DFT results

C20H12N4S4 [C2/c] | vdW-DF2 | ΔHf -0.1 eV atom⁻¹
Na2ScBiSe2S2 [P2/m], +1.5% biaxial strain in the (001) plane, other dimensions held | vdW-DF-cx | directionally averaged hole effective mass (harmonic mean) 0.422 mₑ | energy difference ΔE with respect to the unstrained lattice 3.592 meV/atom | average in-plane stress (tensile positive) 1.759 GPa
ordered Hf1.5Zr0.5NTe [P3m1] | PBEsol | DOS within ~0.2 eV of EF 0.418 states/eV per atom | isotropic shear modulus μ (Hill approximation) 85.29 GPa | E_Hill 216.3 GPa | C11 251.6 GPa | C12 87.58 GPa | C13 112.0 GPa
Hf4CrFe3 [P4/mmm] | PBEsol | average volume per atom 15 Å^3/atom
MoV3Nb2 [R-3m], -3% (0001) biaxial strain | LDA (VWN) | computed electronic band gap 0.0 eV
Mg3AsCl3 [Pm] | GAM | average volume per atom 30 Å^3/atom
Al4Cu2Pt [C2/m] | r2SCAN | average volume per atom 14 Å^3/atom
ScTi3P2 [I4mm] | PBEsol | DOS within ~0.2 eV of EF 0.771 states/eV per atom | isotropic shear modulus μ (Hill approximation) 82.62 GPa | E_Hill 207.1 GPa | C11 207.3 GPa | C12 118.4 GPa | C13 77.08 GPa
FeCoSn [P3m1] | PET-OMat-S (machine-learned potential) | B0 140 GPa
Ba3PbO4 [Amm2] | HSE06+BSE | R(589 nm) 17.86 % | 589 nm refractive index 2.464
Zn2Ge3O8 [C2/m] | MACE-MPA-0 (machine-learned potential) | lowest q = 0 optical phonon frequency ν_opt (minus sign if imaginary) 120.7 cm⁻¹
TiWAl10 [P312] | PBEsol | transverse elastic wave velocity in the polycrystal 3.960 km s⁻¹ | θD^el 524.3 K
AuAlSnSe4 [C2], I-4 order | HSE06 | computed electronic band gap 1.3 eV
Al3Ru3NbTi [Pmm2] | r2SCAN | average volume per atom 15 Å^3/atom
Ta2Nb2C3 [C2/m] | RPA@r2SCAN | ΔHf -0.7 eV atom⁻¹
AlAuB4 [P6/mmm], at 6 GPa | MS2 | DOS within ~0.2 eV of EF 0.118 states/eV per atom